[PBEsol] LaPdPb2 [P4/mmm] (remark: doubtful: the cell and its end members may not have kept one structure): mixing enthalpy with respect to Pm-3m LaPb3 and Pm-3m LaPd3 = 151.7 meV per atom